Simulation summary

Within DFT-r2SCAN, cubic CuTe2 (Pa-3, cubic) (geometry optimized at the r²SCAN level) is found to have a ρλ at constant λ of 20.1 ×10⁻¹⁶ Ω m². orthorhombic AuGa (Pnma, orthorhombic) (r2SCAN-relaxed structure, b < a < c) was studied in LAK, where its ρ₀λ product along a (constant mean free path approximation) equals 9.21 ×10⁻¹⁶ Ω m², its b-axis ρ₀λ figure of merit in the constant-mean-free-path approximation equals 15.1 ×10⁻¹⁶ Ω m², its c-axis ρ₀λ figure of merit in the constant-mean-free-path approximation equals 19.5 ×10⁻¹⁶ Ω m² and its constant-mean-free-path ρλ (harmonic mean over the three principal axes) equals 13.3 ×10⁻¹⁶ Ω m². ε-TiH2 (geometry optimized at the r²SCAN level) was studied in DFT-r2SCAN, where its ρ₀λ product along a (constant mean free path approximation) equals 16.0 ×10⁻¹⁶ Ω m², its c-axis ρ₀λ figure of merit in the constant-mean-free-path approximation equals 14.3 ×10⁻¹⁶ Ω m² and its constant-mean-free-path ρλ (harmonic mean over the three principal axes) equals 15.4 ×10⁻¹⁶ Ω m². body-centered cubic Mg (geometry optimized at the r²SCAN level) was studied in LAK (remark: the lattice has imaginary phonons at 295 K in one or more functionals), where its ρλ at constant λ equals 9.21 ×10⁻¹⁶ Ω m². Within r2SCAN + spin-orbit coupling, orthorhombic ScNiGa2 (Cmcm, orthorhombic) (r2SCAN-optimized geometry with lattice parameters a < c < b) is found to have a ρ₀λ product along a (constant mean free path approximation) of 11.3 ×10⁻¹⁶ Ω m², a b-axis ρ₀λ figure of merit in the constant-mean-free-path approximation of 18.4 ×10⁻¹⁶ Ω m², a c-axis ρ₀λ figure of merit in the constant-mean-free-path approximation of 20.2 ×10⁻¹⁶ Ω m² and a constant-mean-free-path ρλ (harmonic mean over the three principal axes) of 15.6 ×10⁻¹⁶ Ω m². tetragonal CaZn11 (I4_1/amd, tetragonal) (geometry optimized at the r²SCAN level) was studied in DFT-r2SCAN, where its ρ₀λ product along a (constant mean free path approximation) equals 21.7 ×10⁻¹⁶ Ω m², its c-axis ρ₀λ figure of merit in the constant-mean-free-path approximation equals 26.0 ×10⁻¹⁶ Ω m² and its constant-mean-free-path ρλ (harmonic mean over the three principal axes) equals 23.0 ×10⁻¹⁶ Ω m². Within LAK, orthorhombic Lu3Ir2Ge3 (Cmcm, orthorhombic) (relaxed using the r2SCAN functional, a the shortest axis and c the longest) is found to have a ρ₀λ product along a (constant mean free path approximation) of 16.9 ×10⁻¹⁶ Ω m², a b-axis ρ₀λ figure of merit in the constant-mean-free-path approximation of 36.2 ×10⁻¹⁶ Ω m², a c-axis ρ₀λ figure of merit in the constant-mean-free-path approximation of 29.6 ×10⁻¹⁶ Ω m² and a constant-mean-free-path ρλ (harmonic mean over the three principal axes) of 24.9 ×10⁻¹⁶ Ω m². Within LAK, orthorhombic W2CoB2 (Immm, orthorhombic) (relaxed using the r2SCAN functional, a the shortest axis and c the longest) is found to have a ρ₀λ product along a (constant mean free path approximation) of 10.4 ×10⁻¹⁶ Ω m², a b-axis ρ₀λ figure of merit in the constant-mean-free-path approximation of 7.97 ×10⁻¹⁶ Ω m², a c-axis ρ₀λ figure of merit in the constant-mean-free-path approximation of 15.0 ×10⁻¹⁶ Ω m² and a constant-mean-free-path ρλ (harmonic mean over the three principal axes) of 10.4 ×10⁻¹⁶ Ω m². Within DFT-r2SCAN, SrCu2Ge2 (I4/mmm) (r2SCAN structure) is found to have a ρ₀λ product along a (constant mean free path approximation) of 14.8 ×10⁻¹⁶ Ω m², a c-axis ρ₀λ figure of merit in the constant-mean-free-path approximation of 10.5 ×10⁻¹⁶ Ω m² and a constant-mean-free-path ρλ (harmonic mean over the three principal axes) of 13.0 ×10⁻¹⁶ Ω m². Within DFT-HSE06, orthorhombic Ni5Al3 (Cmmm, orthorhombic) (at the r2SCAN equilibrium geometry, lattice constants ordered c < a < b) is found to have a ρ₀λ product along a (constant mean free path approximation) of 10.2 ×10⁻¹⁶ Ω m², a b-axis ρ₀λ figure of merit in the constant-mean-free-path approximation of 18.2 ×10⁻¹⁶ Ω m², a c-axis ρ₀λ figure of merit in the constant-mean-free-path approximation of 12.4 ×10⁻¹⁶ Ω m² and a constant-mean-free-path ρλ (harmonic mean over the three principal axes) of 12.8 ×10⁻¹⁶ Ω m². Within DFT-HSE06, LaIrP (I41md) (r2SCAN structure) is found to have a ρ₀λ product along a (constant mean free path approximation) of 17.3 ×10⁻¹⁶ Ω m², a c-axis ρ₀λ figure of merit in the constant-mean-free-path approximation of 27.0 ×10⁻¹⁶ Ω m² and a constant-mean-free-path ρλ (harmonic mean over the three principal axes) of 19.6 ×10⁻¹⁶ Ω m². cubic Li2AuGa (F-43m, cubic) was studied in r2SCAN (VASP) (remark: not checked against measurements), where its ρλ at constant λ equals 8.98 ×10⁻¹⁶ Ω m².